DFT-PBEsol predicts that SrNb2S6 in P-31m has an extinction coefficient at 193 nm of 1.403.

DFT-PBEsol predicts that LaAlTa2O8 in P2 (remark: doubtful) has an extinction coefficient at 193 nm of 1.183.

DFT-PBEsol predicts that Ba2FeH6 in Fm-3m has an extinction coefficient at 193 nm of 1.297 and a Δn (ne − no) of 0.000.

DFT-r2SCAN gives tellurium(VI) oxide (TeO3) in P6322 (remark: doubtful: two programs disagree under PBEsol) an extinction coefficient at 193 nm of 0.472.